Calculated properties

InBe2AgTe4 (space group I-4) was studied in r²SCAN with spin-orbit coupling, where its band gap with spin-orbit coupling in r2SCAN equals 1.00 eV.
Within r²SCAN with spin-orbit coupling, Ag2PaF7 (space group C2/c) is found to have a band gap with spin-orbit coupling in r2SCAN of 2.00 eV.
PbHf(BO3)2 (space group R-3) was studied in r²SCAN with spin-orbit coupling, where its band gap with spin-orbit coupling in r2SCAN equals 4.07 eV.
Hg3S2F2 (space group I213) was studied in r²SCAN with spin-orbit coupling, where its band gap with spin-orbit coupling in r2SCAN equals 2.40 eV.
Within r²SCAN with spin-orbit coupling, ZnMgTe2 (space group I-42d) is found to have a band gap with spin-orbit coupling in r2SCAN of 2.23 eV.
OsAsP (space group Pmn21) was studied in r²SCAN with spin-orbit coupling, where its band gap with spin-orbit coupling in r2SCAN equals 0.82 eV.
double perovskite MgPb2TeO6 (space group R-3) was studied in r²SCAN with spin-orbit coupling, where its band gap with spin-orbit coupling in r2SCAN equals 3.31 eV.
Within r²SCAN with spin-orbit coupling, sodium orthotantalate (Na3TaO4) (space group P2/c) is found to have a band gap with spin-orbit coupling in r2SCAN of 5.17 eV.
Lu5CsSe8 (space group Immm) was studied in r²SCAN with spin-orbit coupling, where its band gap with spin-orbit coupling in r2SCAN equals 1.62 eV.
TlZnF3 (space group Pm-3m) was studied in r²SCAN with spin-orbit coupling, where its band gap with spin-orbit coupling in r2SCAN equals 4.20 eV.
Within r²SCAN with spin-orbit coupling, Y3O3ICl2 (space group C2/m) is found to have a band gap with spin-orbit coupling in r2SCAN of 4.81 eV.
Within r²SCAN with spin-orbit coupling, KInI2 (space group P4/mmm) is found to have a band gap with spin-orbit coupling in r2SCAN of 1.72 eV.